r2SCAN predicts that nickel gallium germanide (Ni12GaGe3) (space group P4/mmm) has a number of electrons in occupied 3d states per Ni atom of 8.9, an E_F-referenced center of mass of the occupied Ni 3d partial DOS of -2.01 eV, a number of electrons in occupied 4s states per Ga atom of 1.3, an E_F-referenced center of mass of the occupied Ga 4s partial DOS of -7.42 eV, a number of electrons in occupied 4p states per Ga atom of 2.5 and an E_F-referenced center of mass of the occupied Ga 4p partial DOS of -4.38 eV. r2SCAN+rVV10 gives RbSiAsS4 (space group P21/m) a number of electrons in occupied 4p states per Rb atom of 6.0, a rubidium 4p band centre (filled states only, valence band top at zero) of -10.09 eV, a number of electrons in occupied 3p states per Si atom of 2.2, a number of electrons in occupied 4s states per As atom of 1.8, an arsenic 4s band centre (filled states only, valence band top at zero) of -9.91 eV and a number of electrons in occupied 4p states per As atom of 2.6. r2SCAN gives barium zinc fluoride (BaZnF4) (space group I4/mcm) a number of electrons in occupied 5p states per Ba atom of 5.9, a barium 5p band centre (filled states only, valence band top at zero) of -9.11 eV, a number of electrons in occupied 3d states per Zn atom of 9.9, a zinc 3d band centre (filled states only, valence band top at zero) of -3.50 eV, a number of electrons in occupied 2p states per F atom of 5.8 and a fluorine 2p band centre (filled states only, valence band top at zero) of -2.12 eV. r2SCAN predicts that cerium hafnium nitride (CeHf3N4) (space group R-3m) has a number of electrons in occupied 2p states per N atom of 4.1 and an E_F-referenced center of mass of the occupied N 2p partial DOS of -5.14 eV. r2SCAN+rVV10 predicts that C10H10FNO3S (space group P-1) has a number of electrons in occupied 2p states per N atom of 3.6, a nitrogen 2p band centre (filled states only, valence band top at zero) of -5.68 eV, a number of electrons in occupied 3p states per S atom of 2.7, a sulfur 3p band centre (filled states only, valence band top at zero) of -4.46 eV, a number of electrons in occupied 2p states per F atom of 5.3 and a fluorine 2p band centre (filled states only, valence band top at zero) of -6.20 eV. r2SCAN+U predicts that CuMn2V3(PO4)6 (space group P1) has a number of electrons in occupied 3p states per P atom of 1.0, a phosphorus 3p band centre (filled states only, valence band top at zero) of -6.79 eV, a number of electrons in occupied 2p states per O atom of 5.0 and an oxygen 2p band centre (filled states only, valence band top at zero) of -4.63 eV. r2SCAN gives the Nb-W-Rh compound Nb14WRh (space group Cmmm) a number of electrons in occupied 4d states per Nb atom of 4.2, an E_F-referenced center of mass of the occupied Nb 4d partial DOS of -1.78 eV, a number of electrons in occupied 5d states per W atom of 5.0, an E_F-referenced center of mass of the occupied W 5d partial DOS of -1.98 eV, a number of electrons in occupied 4d states per Rh atom of 8.1 and an E_F-referenced center of mass of the occupied Rh 4d partial DOS of -3.21 eV. r2SCAN predicts that rubidium dysprosium holmium oxide (Rb3Dy2HoO6) (space group C2/m) has a number of electrons in occupied 2p states per O atom of 5.1 and an oxygen 2p band centre (filled states only, valence band top at zero) of -1.06 eV.